monoclinic Cu1 In1 Se8 W2 in C2/c by PBEsol -> ρ$_{calc}$ 7.286 g/cm^3, mean NN distance 2.440 angstrom, lattice parameter along the a axis 11.35 angstrom, lattice parameter b 15.18 angstrom, unit-cell edge length c 6.235 angstrom, angle between the a and c axes of the conventional cell 91.23 °
trigonal Mo1 Te8 Ti1 W2 in P3m1 by rev-vdW-DF2 -> N(E) within ~0.4 eV of E$_{F}$ 0.331 states/eV per atom
tetragonal Bi1 Cu3 O4 in I$\bar{4}$2m by HSE06 -> highest spin magnetic moment among all atomic sites 0.615 Bohr magnetons
MgZn4S3Se2 in R3m by PBEsol -> Voigt–Reuss–Hill shear modulus 27.70 GPa, Hill Young's modulus E$_{H}$ 73.17 GPa, elastic constant C$_{11}$ 113.0 GPa, elastic constant C$_{12}$ 48.67 GPa, elastic constant C$_{13}$ 41.65 GPa
Ta3Nb5 in R32 by r2SCAN -> reflectance R at λ = 589 nm 63.96 %, index of refraction n for 589 nm light 3.376, optical constant k at λ = 589 nm 4.280, index of refraction n for 193 nm light 1.488, optical constant k at λ = 193 nm 2.994
tetragonal Ag3 Ir4 W1 in I4/mmm by PBEsol -> bulk modulus B 243 GPa
orthorhombic Ir1 Si1 Ti1 in Pnma by PET-MAD-S 1.6 (machine-learned potential) -> heat of formation -1.10 eV per atom
orthorhombic Mg1 Se2 Zn1 in Pmc2$_{1}$ by PET-OMAD-S (machine-learned potential) -> Voigt–Reuss–Hill shear modulus 18.17 GPa, Hill Young's modulus E$_{H}$ 48.94 GPa, Poisson's ratio from the Hill-averaged bulk and shear moduli 0.347, isotropic aggregate V$_{P}$ 4.278 km s⁻¹, transverse acoustic velocity v$_{T}$ in polycrystalline form 2.070 km s⁻¹, Debye temperature derived from elastic moduli 239.3 K
monoclinic C6 Cl4 O2 in P2$_{1}$/c, at 3 gigapascals by rVV10 -> lowest zone-center optical phonon frequency (negative if imaginary) 32.34 1/cm
tetragonal barium zirconium selenide in I4/mcm by PBEsol (remark: doubtful: two programs disagree under PBEsol) -> Debye temperature derived from elastic moduli 247.8 K
Fe2PdNi5 in Pbam, -1% biaxial strain in the (001) plane by PBEsol -> magnetic moment per atom 1.17 μB/atom
D022 NbPd$_{3}$, -2.4% (001) biaxial strain by SCAN -> Fermi-surface average of v$_{F}$ 4.873 10⁵ m/s, strain energy 19.15 meV per atom, avg. in-plane stress (+ = tension) -8.824 GPa
monoclinic Ga2 O7 Si2 in C2/m, -2.4% uniaxial deformation along [001] by GLLB-SC (remark: doubtful: the differences between the cells may be largely numerical noise or rounding) -> conduction-band effective mass 0.43 m0
HfZrO4 in Cmmm by DD-PBE0 -> theoretical E$_{gap}$ 5.63 eV
orthorhombic Al1 Co5 Pt1 W1 in Amm2 by EAM (force field) -> average volume per atom 12.7 Å³/atom
orthorhombic Al1 Cu2 Ga1 Se4 in Aem2, +1.2% (001) biaxial strain by r2SCAN -> lattice parameter along the a axis 8.014 angstrom, lattice parameter b 8.030 angstrom, unit-cell edge length c 10.96 angstrom, ρ$_{calc}$ 5.085 g/cm^3, mean NN distance 2.390 angstrom, smallest first-neighbour distance of gallium 2.403 angstrom